{"formula": "rhombohedral BaPb₃", "sg": "#166", "case": "(0001) slab, 14.2 Å film", "xc": "PET-MAD-S 1.6 (machine-learned potential)", "E_surf [J m⁻²]": 0.34}
{"formula": "rhombohedral AlBAsSb", "sg": "#160", "case": "(112̄0) slab, 7.8 Å film", "xc": "PET-MAD-S 1.6+D3(BJ) (machine-learned potential)", "E_surf [J m⁻²]": 1.04}
{"formula": "Ag2CuSn", "sg": "Pmn21", "case": "(100) surface, 9.2 Å film", "xc": "PBE", "remark": "doubtful: it includes the strain energy of another functional's geometry", "E_surf [J m⁻²]": 0.51}
{"formula": "θ-Al2O3", "sg": "C2/m", "case": "(100) surface, 11.6 Å film", "xc": "BLYP", "remark": "doubtful: it includes the strain energy of another functional's geometry", "E_surf [J m⁻²]": 0.61, "experiment": "Al2O3 (phase not stated): mean surface energy = 0.905 J/m² (polycrystal)"}
{"formula": "hexagonal NiSe", "sg": "P63/mmc", "case": "(10-10) surface, 12.7 Å film", "xc": "r²SCAN", "E_surf [J m⁻²]": 0.54}
{"formula": "C54 TiSi₂", "case": "(100) slab, 3.6 Å film", "xc": "PBE", "remark": "doubtful: it includes the strain energy of another functional's geometry", "E_surf [J m⁻²]": 1.92}
{"formula": "NiSnAs2", "sg": "R3m", "case": "(11-20) surface, 6.0 Å film", "xc": "LDA", "remark": "doubtful: it includes the strain energy of another functional's geometry", "E_surf [J m⁻²]": 0.70}
{"formula": "tetragonal WSi2", "sg": "I4/mmm", "case": "(110) surface, 13.6 Å film", "xc": "PET-MAD-S 1.6 (machine-learned potential)", "E_surf [J m⁻²]": 2.24}
{"formula": "monoclinic TaW₆", "sg": "#12", "case": "(001) slab, 21.1 Å film", "xc": "r²SCAN", "remark": "doubtful: it includes the strain energy of another functional's geometry", "E_surf [J m⁻²]": 4.06}
{"formula": "tetragonal In", "sg": "#139", "case": "(100) slab, 5.0 Å film", "xc": "PBEsol", "E_surf [J m⁻²]": 0.55, "experiment": "In (I4/mmm): mean surface energy = 0.63 J/m² (generally measured just below melting point)"}
{"formula": "orthorhombic MnVO₄", "sg": "#31", "case": "(100) slab, 5.7 Å film", "xc": "MACE-MPA-0 (machine-learned potential)", "E_surf [J m⁻²]": 0.53}
{"formula": "thortveitite-type Cd₂As₂O₇", "sg": "#12", "case": "(110) slab, 5.5 Å film", "xc": "PBEsol", "E_surf [J m⁻²]": 0.58}
{"formula": "hexagonal TaSi₂", "case": "(0001) slab, 10.9 Å film", "xc": "PBE", "remark": "doubtful: it includes the strain energy of another functional's geometry", "E_surf [J m⁻²]": 2.34}
{"formula": "rhombohedral TaNbC₂", "sg": "#166", "case": "(101̄0) slab, 5.5 Å film", "xc": "PET-MAD-S 1.6 (machine-learned potential)", "E_surf [J m⁻²]": 3.55}
{"formula": "orthorhombic ScCoSi", "sg": "#62", "case": "(010) slab, 3.9 Å film", "xc": "MACE-MPA-0 (machine-learned potential)", "E_surf [J m⁻²]": 1.77}
{"formula": "monoclinic Ta₆C₅Si", "sg": "#12", "case": "(100) slab, 14.6 Å film", "xc": "PET-OMAD-S (machine-learned potential)", "E_surf [J m⁻²]": 3.53}
{"formula": "PtCu5", "sg": "C2/m", "case": "(100) surface, 10.5 Å film", "xc": "PBEsol", "E_surf [J m⁻²]": 1.87}
{"formula": "tetragonal Pt₃In₅Ga", "sg": "#119", "case": "(100) slab, 9.1 Å film", "xc": "AM05", "remark": "doubtful: it includes the strain energy of another functional's geometry", "E_surf [J m⁻²]": 0.99}
{"formula": "orthorhombic SnGeSSe", "sg": "#26", "case": "(110) slab, 11.7 Å film", "xc": "PBEsol", "E_surf [J m⁻²]": 0.28}
{"formula": "trigonal Ga₂NP", "sg": "#156", "case": "(112̄0) slab, 3.5 Å film", "xc": "r²SCAN", "E_surf [J m⁻²]": 0.35}
{"formula": "c-BAs", "case": "(110) slab, 5.1 Å film", "xc": "PBE", "E_surf [J m⁻²]": 1.49}
{"formula": "orthorhombic PdSi", "case": "(100) slab, 13.9 Å film", "xc": "PBE", "remark": "doubtful: it includes the strain energy of another functional's geometry", "E_surf [J m⁻²]": 1.49}
{"formula": "InGaNSb", "sg": "R3m", "case": "(11-20) surface, 5.8 Å film", "xc": "PBEsol", "E_surf [J m⁻²]": 0.50}
{"formula": "trigonal HfZr₂CN₂", "sg": "#164", "case": "(101̄0) slab, 5.6 Å film", "xc": "PET-MAD-S 1.6 (machine-learned potential)", "E_surf [J m⁻²]": 2.85}